First-principles data

PET-OMAD-S+D3(BJ) (machine-learned potential) run on tetragonal Zn2Hg2BeSe5 (I-4m2, No. 119), +2.4% axial strain along [100] at fixed cross-section finished: lowest Γ-point phonon frequency excluding acoustic modes (imaginary reported as negative) = 26.30 1/cm